CoIrNi$_{4}$Zn$_{2}$C$_{2}$ [#139] was studied in PET-OMat-S (machine-learned potential), where its lowest zone-centre optic mode frequency (negative when imaginary) equals 57.69 1/cm.
magnesium cobalt tin oxide (MgCoSn$_{2}$O$_{6}$) [#146] was studied in SevenNet-l3i5 (machine-learned potential), where its lowest zone-centre optic mode frequency (negative when imaginary) equals 121.5 1/cm.
Within DFT-PBEsol, SnMg2F6 [P-62m] (+0.5% uniaxial strain along [0001]) is found to have a lowest zone-centre optic mode frequency (negative when imaginary) of 57.06 1/cm, an orientationally averaged electronic relative permittivity ε$_{r}$,∞ of 2.582, a long-wavelength index of refraction (isotropic average) of 1.607 and an optical anisotropy Δn (n$_{e}$ − n$_{o}$) of 0.025.
Within DFT-HSE06, CsGeBiCl$_{6}$ [#149] is found to have a lowest zone-centre optic mode frequency (negative when imaginary) of -83.94 1/cm.
Within MACE-MPA-0 (machine-learned potential), calcium rhodium iron phosphide (CaRhFeP$_{2}$) [#119] is found to have a lowest zone-centre optic mode frequency (negative when imaginary) of 139.8 1/cm.
CBrAs [#160] was studied in rVV10, where its lowest zone-centre optic mode frequency (negative when imaginary) equals 56.02 1/cm.
Within MACE-MPA-0 (machine-learned potential), ytterbium bismuth oxide (YbBiO$_{2}$) [#166] is found to have a lowest zone-centre optic mode frequency (negative when imaginary) of -30.17 1/cm.
Within PET-OMat-S+D3(BJ) (machine-learned potential), Mg2CdBr6 [C2/m] is found to have a lowest zone-centre optic mode frequency (negative when imaginary) of 41.77 1/cm.
intermetallic MoCo$_{5}$Al$_{2}$ [#166] was studied in DFT-PBEsol (remark: doubtful), where its lowest zone-centre optic mode frequency (negative when imaginary) equals 133.8 1/cm.
intermetallic Pd$_{3}$Co$_{3}$Ni [#107] was studied in EAM (force field), where its lowest zone-centre optic mode frequency (negative when imaginary) equals 72.34 1/cm.
Within PET-OMat-S (machine-learned potential), intermetallic Fe$_{3}$Ag$_{5}$CoNi [#6] is found to have a lowest zone-centre optic mode frequency (negative when imaginary) of 92.71 1/cm.
Within MACE-MPA-0 (machine-learned potential), intermetallic HfRh$_{5}$ [#65] is found to have a lowest zone-centre optic mode frequency (negative when imaginary) of 105.7 1/cm.
Y2ScTiO6 [R-3] was studied in SevenNet-l3i5+D3(BJ) (machine-learned potential), where its lowest zone-centre optic mode frequency (negative when imaginary) equals 93.84 1/cm.
ordered K$_{0.5}$Rb$_{0.5}$CdRuCl$_{6}$ [#5] was studied in PET-OMat-S (machine-learned potential), where its lowest zone-centre optic mode frequency (negative when imaginary) equals 21.87 1/cm.
Hf2TaTiO8 [C222] was studied in PET-OMat-S (machine-learned potential), where its lowest zone-centre optic mode frequency (negative when imaginary) equals 95.80 1/cm.
niobium vanadium antimonide (NbV$_{2}$Sb) [#63] was studied in PET-MAD-S 1.6 (machine-learned potential), where its lowest zone-centre optic mode frequency (negative when imaginary) equals -43.10 1/cm.
Pd7Al [P-1] was studied in DFT-PBEsol, where its lowest zone-centre optic mode frequency (negative when imaginary) equals 92.29 1/cm.
Within SevenNet-l3i5 (machine-learned potential), zirconium palladium nickel silicide (ZrPdNi$_{2}$Si$_{4}$) [#6] is found to have a lowest zone-centre optic mode frequency (negative when imaginary) of 94.30 1/cm.
intermetallic Co$_{4}$AgRu$_{5}$ [#123] was studied in PET-OMat-S (machine-learned potential), where its lowest zone-centre optic mode frequency (negative when imaginary) equals 55.91 1/cm.
intermetallic NbRu$_{5}$RhAl$_{5}$ [#119] was studied in DFT-PBEsol, where its lowest zone-centre optic mode frequency (negative when imaginary) equals 119.8 1/cm.
Within DFT (LDA), Ba2AuO2I [R-3m] is found to have a lowest zone-centre optic mode frequency (negative when imaginary) of 45.56 1/cm.
Within SevenNet-l3i5 (machine-learned potential), Hf$_{4}$Ga$_{2}$GeC [#164] is found to have a lowest zone-centre optic mode frequency (negative when imaginary) of 46.46 1/cm.
Within DFT-PBEsol, yttrium gold phosphide (Y$_{2}$Au$_{5}$P$_{2}$) [#123] is found to have a lowest zone-centre optic mode frequency (negative when imaginary) of 25.17 1/cm.
Within DFT-PBEsol, CuGaBr4 [I-4] is found to have a lowest zone-centre optic mode frequency (negative when imaginary) of 40.06 1/cm, an orientationally averaged electronic relative permittivity ε$_{r}$,∞ of 4.122 and a long-wavelength index of refraction (isotropic average) of 2.030.
Within DFT-PBEsol, Cd3Be2Se4Te [Imm2] is found to have a lowest zone-centre optic mode frequency (negative when imaginary) of 26.09 1/cm.
Within DFT-PBEsol, intermetallic BaZnInGa$_{2}$ [#44] is found to have a lowest zone-centre optic mode frequency (negative when imaginary) of 67.91 1/cm.
ordered LaLiHf$_{0.5}$Zr$_{0.5}$Pt$_{2}$ [#21] was studied in DFT-PBEsol, where its lowest zone-centre optic mode frequency (negative when imaginary) equals 31.32 1/cm.
Zr4MoC4 [I4/m] was studied in PET-OMat-S (machine-learned potential), where its lowest zone-centre optic mode frequency (negative when imaginary) equals 183.5 1/cm.
Within MACE-MPA-0 (machine-learned potential), LaAlP$_{2}$O$_{6}$ [#166] is found to have a lowest zone-centre optic mode frequency (negative when imaginary) of -57.09 1/cm.
Sc$_{4}$SeTe$_{2}$ [#166] was studied in SevenNet-0 (machine-learned potential), where its lowest zone-centre optic mode frequency (negative when imaginary) equals 45.34 1/cm.
intermetallic PdAgZnIn [#216] was studied in DFT-PBEsol, where its lowest zone-centre optic mode frequency (negative when imaginary) equals 102.8 1/cm.
Within DFT-PBEsol, InAlB2Sb4 [I-42m] is found to have a lowest zone-centre optic mode frequency (negative when imaginary) of 56.87 1/cm.